Calculated properties

1. NaZnSnAs(120) surface (P2$_1$2$_1$2$_1$, no. 19): DFT-r2SCAN E$_{surf}$ 0.48 J m⁻²
2. NaAsTe$_2$(001) surface (I4$_1$md, no. 109): DFT-r2SCAN (remark: may be polar) E$_{surf}$ 0.31 J m⁻²
3. ordered Cd$_{0.75}$Zn$_{0.25}$SnAs$_2$(210) surface (P-4, no. 81): r2SCAN+rVV10 E$_{surf}$ 0.81 J m⁻²
4. Sc5As3Te2 (R-3m), (10-11) surface: DFT-r2SCAN E$_{surf}$ 1.00 J m⁻²
5. FeO(OH) (R3m), (11-20) surface: r2SCAN+rVV10 E$_{surf}$ 1.23 J m⁻² [measured: FeO(OH) (lepidocrocite (γ), Cmcm): mean surface energy 0.62 J/m² (surface enthalpy, unhydrated surface)]
6. Sr$_2$CaGa$_8$(107) surface (Immm, no. 71): DFT-r2SCAN E$_{surf}$ 0.85 J m⁻²
7. ζ′-Au$_5$Sn(01-12) surface: DFT-r2SCAN E$_{surf}$ 0.64 J m⁻²
8. HfTi$_2$Mo(100) surface (F-43m, no. 216): DFT-PBEsol E$_{surf}$ 2.02 J m⁻²
9. CuIn8O8 (Fm-3m), (331) surface: DFT-r2SCAN E$_{surf}$ 0.72 J m⁻²
10. LiSrO(001) surface (P4/nmm, no. 129): DFT-r2SCAN E$_{surf}$ 0.53 J m⁻²
11. stannite-type Cu$_2$ZnSiS$_4$(001) surface: DFT-r2SCAN E$_{surf}$ 0.51 J m⁻²
12. LuCu$_2$ScS$_4$(01-13) surface (P3m1, no. 156): DFT-r2SCAN E$_{surf}$ 0.57 J m⁻²
13. Ba9La2Ti12O36 (Cm), (401) surface: DFT-r2SCAN (remark: may be polar) E$_{surf}$ 1.20 J m⁻²
14. Sr$_2$PtInGaAs$_3$(10-10) surface (P3m1, no. 156): DFT-r2SCAN E$_{surf}$ 0.79 J m⁻²
15. Li$_{10}$Au$_3$Zn$_4$GaAl$_2$As$_{10}$(101) surface (C222, no. 21): DFT-r2SCAN E$_{surf}$ 0.54 J m⁻²
16. Y2Ni2O7 (Fd-3m), (211) surface, no spin: r2SCAN+U E$_{surf}$ 1.66 J m⁻²